Computed values

According to RPBE on rescaled rev-vdW-DF2 geometries, Ta in place of one Mo atom 1.4 Å below the Mo(100) surface (remark: the same calculation in rev-vdW-DF2 missed its lab check on pure metals) has an E_f(Ta_Mo) with respect to solid Ta and Mo of -0.29 eV and an E_seg (vs. equivalent site 4.6 Å deep, negative when this site is preferred) of 0.03 eV.

According to RPBE on rescaled rev-vdW-DF2 geometries, substitutional Ru at a site 1.2 Å below the Cu(110) surface (remark: the same calculation in rev-vdW-DF2 missed its lab check on pure metals) has an E_f(Ru_Cu) with respect to solid Ru and Cu of 1.04 eV and an E_seg (vs. equivalent site 3.7 Å deep, negative when this site is preferred) of 0.14 eV.